Calculated properties

r2SCAN+rVV10 run on Bi2CuAlS5 (Cmc21, orthorhombic) finished: energy above the lowest-energy combination of other phases = 34 meV atom⁻¹, cohesive energy per atom = 3.80 eV atom⁻¹
r2SCAN+rVV10 run on Zr2SnO6 (P21/c, monoclinic) finished: energy above the lowest-energy combination of other phases = 45 meV atom⁻¹, cohesive energy per atom = 6.75 eV atom⁻¹
r2SCAN+rVV10 run on GeS2 (Cc) finished: energy above the lowest-energy combination of other phases = 205 meV atom⁻¹
r2SCAN+rVV10 run on YSn2TaN4 (P1) finished: energy above the lowest-energy combination of other phases = 102 meV atom⁻¹